compound; case; functional; nearest surface B distance from adsorbate N [Å]; nearest surface Mo distance from adsorbate N [Å]; d(N–N) in the adsorbate [Å]
adsorbed N2 on Mo(110) with preadsorbed B at 23.2 atoms/nm²; simulation cell of 1.12 nm² in the surface plane; rev-vdW-DF2; 1.48; 2.20; 1.45